According to rev-vdW-DF2, GaInCl₂Br₂ [C2/m] (under biaxial strain of -2% in the (100) plane) has a distance from indium to the furthest atom in its first coordination sphere of 3.792 Å and a lattice strain Δd/d_0 of the (100) planes of 1.941 %.
At the GGA-PBE level, InCu7O4 [P2/m] (+3% uniaxial strain along [001]) shows a distance from indium to the furthest atom in its first coordination sphere of 2.515 Å and a mean ε_trans of -1.510 %.
At the GGA-PBE level, In3AlP2As2 [Pmm2] shows a distance from indium to the furthest atom in its first coordination sphere of 2.650 Å.
At the rev-vdW-DF2 level, indium silver oxide (InAgO) [Pma2] (+1.6% [010] uniaxial strain) shows a distance from indium to the furthest atom in its first coordination sphere of 2.171 Å and a mean ε_trans of -0.748 %.
At the GGA-PBEsol level, indium gallium aluminum sulfide (In₂GaAlS₆) [Cm] (under biaxial strain of +3% in the (010) plane) shows a distance from indium to the furthest atom in its first coordination sphere of 2.961 Å and a lattice strain Δd/d_0 of the (010) planes of -0.809 %.
At the GGA-PBE level, scandium cadmium indium oxide (ScCdInO₄) [Imma] (-3% [100] uniaxial strain) shows a distance from indium to the furthest atom in its first coordination sphere of 2.241 Å and a mean ε_trans of 0.919 %.
At the GGA-PBE level, indium aluminum phosphide (InAl₅P₆) [Cm] (-2% [010] uniaxial strain) shows a distance from indium to the furthest atom in its first coordination sphere of 2.550 Å.
According to GGA-PBEsol, In2NP [Pmc21] (-2% uniaxial strain along [100]) has a distance from indium to the furthest atom in its first coordination sphere of 2.205 Å and a mean ε_trans of 0.581 %.